DFT-PBEsol gives strontium gallium arsenide (SrGa<sub>2</sub>As<sub>2</sub>) [P2<sub>1</sub>/c, no. 14] an electron band mass of 0.31 m_e. As measured, unstrained NiO (rocksalt, Fm-3m) has a hole mass of 6 m_e. WC predicts that NiO [R-3m] (+3% biaxial strain in the (11-20) plane) (remark: doubtful) has a directionally averaged hole effective mass (harmonic mean) of 4.828 m_e. PET-OMat-S (machine-learned potential) gives magnesium iron fluoride (MgFeF<sub>4</sub>) [Cmmm, no. 65] (-1.5% [001] uniaxial strain) an average volume per atom of 12.0 Å3/atom. DFT-PBE gives tungsten hafnium sulfide (W<sub>3</sub>HfS<sub>8</sub>) [P-6m2, no. 187] (remark: doubtful: it includes the strain energy of another functional's geometry) a formation energy of -0.94 eV/atom. SevenNet-l3i5 (machine-learned potential) gives KTlI2 [P-3m1] an average volume per atom of 45.6 Å3/atom. HSE06@PBE gives potassium zinc phosphide (K<sub>4</sub>ZnP<sub>2</sub>) [R-3m, no. 166] a calculated lowest direct bandgap of 1.686 eV. MACE-MPA-0 (machine-learned potential) predicts that NbZrTi2O8 [P-4m2] has a frequency of the lowest Γ-point optical mode (negative values denote imaginary frequencies) of -119.8 cm^-1. DFT-PBEsol gives Zr4CBi4 [I4/mmm] an average volume per atom of 31.5 Å3/atom. DFT-r2SCAN gives a 2D slab of SnSSe (remark: doubtful) a VBM depth below vacuum of 6.69 eV. DFT-HSE06 gives calcium lead titanium oxide (CaPbTi<sub>2</sub>O<sub>6</sub>) [Pmm2, no. 25] a calculated E<sub>g</sub> of 3.89 eV. r2SCAN+D3(BJ) predicts that a 2D slab of Lu<sub>2</sub>CNIBr has a calculated E<sub>g</sub> of 0.00 eV. GLLB-SC gives GeSi3 [Cm] (+1% uniaxial strain along [100]) an electron band mass of 0.29 m_e. DFT-PBEsol gives manganese titanium oxide (MnTi<sub>2</sub>O<sub>4</sub>) [Fd-3m, no. 227] a mean density of states in a window of roughly ±0.4 eV centred on E<sub>F</sub> of 0.532 states/eV per atom, a spin polarization near the Fermi level of -31.21 % and a maximum atom-resolved spin moment of 3.592 Bohr magnetons. DFT-PBE predicts that delafossite TaAgN<sub>2</sub> (biaxial ε<sub>∥</sub> = +2%, (0001) plane) has an average volume per atom of 14.1 Å3/atom. MACE-MPA-0 (machine-learned potential) predicts that a 2D slab of molybdenum telluride (MoTe<sub>2</sub>) (uniaxial Δa/a<sub>0</sub> = +6% at fixed transverse dimensions, with a the shortest lattice vector) has a strain energy per atom of 20.96 meV/atom and a uniaxial stress (tension positive) of 2.929 N/m. DFT-PBE gives TiWAl<sub>2</sub> intermetallic [Pmmm, no. 47] a mean density of states in a window of roughly ±0.2 eV centred on E<sub>F</sub> of 0.522 states/eV per atom and an average v<sub>F</sub> of 4.182 10⁵ m/s.